Sc2Ag2C [R-3m] by DFT (r2SCAN) -> bulk modulus 92 GPa
Ca2Au2In3 [C2/m] by DFT (r2SCAN) -> bulk modulus 60 GPa
Al$_{12}$NbZr$_3$ [P4mm, No. 99] by DFT (r2SCAN) -> bulk modulus 116 GPa
Sn$_2$PdBa$_3$O$_9$ [P$\bar{3}$m1, No. 164] by DFT (r2SCAN) -> bulk modulus 155 GPa
RhCr$_2$N [P$\bar{6}$m2, No. 187] by DFT (r2SCAN) -> bulk modulus 207 GPa
IrAsP [P2$_1$/c, No. 14] by DFT (r2SCAN) -> bulk modulus 187 GPa
Nb$_2$La$_3$N$_6$ [I4/mmm, No. 139] by DFT (r2SCAN) -> bulk modulus 165 GPa
C$_{32}$H$_{30}$CoN$_2$O$_{10}$ [P$\bar{1}$, No. 2] by r2SCAN+rVV10 -> bulk modulus 18 GPa
ordered RuSb$_{0.5}$As$_{1.5}$ [Pm, No. 6] by DFT (r2SCAN) -> bulk modulus 150 GPa
CH$_4$FMgNa$_3$O$_7$P$_2$ [P2$_1$/m, No. 11] by r2SCAN+rVV10 -> bulk modulus 55 GPa
Cr$_2$InS$_4$ [Fd$\bar{3}$m, No. 227] by DFT (r2SCAN) -> bulk modulus 83 GPa
InPt$_3$Ca$_2$Si$_4$ [P$\bar{4}$m2, No. 115] by DFT (r2SCAN) -> bulk modulus 122 GPa
CrIn$_3$O$_6$ [R$\bar{3}$, No. 148] by r2SCAN+U -> bulk modulus 179 GPa
MoBa$_3$N$_3$ [P6$_3$/m, No. 176] by r2SCAN+rVV10 -> bulk modulus 46 GPa
GaBiSr$_2$Se$_5$ [Cmc2$_1$, No. 36] by r2SCAN+rVV10 -> bulk modulus 45 GPa
VBSe3 [R-3] by r2SCAN+rVV10 -> bulk modulus 48 GPa
ordered RuTe$_{1.5}$Se$_{0.5}$ [Pm, No. 6] by r2SCAN+rVV10 -> bulk modulus 51 GPa
RhSrGe$_2$ [Cmcm, No. 63] by DFT (r2SCAN) -> bulk modulus 85 GPa
C$_8$H$_9$NO$_9$Zn [P$\bar{1}$, No. 2] by r2SCAN+rVV10 -> bulk modulus 28 GPa
Bi$_{12}$Ru$_4$La [Im$\bar{3}$, No. 204] by r2SCAN+rVV10 -> bulk modulus 88 GPa
AlZn$_4$Au$_3$La$_2$ [P$\bar{4}$m2, No. 115] by DFT (r2SCAN) -> bulk modulus 91 GPa
Ti$_2$CoSr$_3$O$_9$ [P$\bar{3}$m1, No. 164] by r2SCAN+U -> bulk modulus 185 GPa
FeLaBN [P4/nmm, No. 129] by DFT (r2SCAN) -> bulk modulus 141 GPa
Zn$_8$Rh$_4$La [I4/mmm, No. 139] by DFT (r2SCAN) -> bulk modulus 128 GPa
RuFe$_4$Ta$_5$ [P4/mmm, No. 123] by DFT (r2SCAN) -> bulk modulus 221 GPa
La$_5$Ge$_2$Bi$_2$ [Cmce, No. 64] by r2SCAN+rVV10 -> bulk modulus 49 GPa
CuSc$_3$Si$_3$ [C2/m, No. 12] by DFT (r2SCAN) -> bulk modulus 112 GPa
IrZrSb [F$\bar{4}$3m, No. 216] by DFT (r2SCAN) -> bulk modulus 162 GPa
NiPdGa [Pnma] by DFT (r2SCAN) -> bulk modulus 172 GPa
ordered Mg$_{0.5}$Hg$_{0.5}$S [I$\bar{4}$2d, No. 122] by DFT (r2SCAN) -> bulk modulus 59 GPa
K$_2$B$_4$O$_9$H$_4$ [Pbcn, No. 60] by DFT (r2SCAN) -> bulk modulus 32 GPa
CaMoB4 [P6/mmm] by DFT (r2SCAN) -> bulk modulus 202 GPa